First-principles data

[r2SCAN] Pt₃Ba on amorphous Al₂O₃ (remark: a learned potential made the glass): work function of the parted electrode = 2.00 eV, unrelaxed work of separation = 1.23 J/m²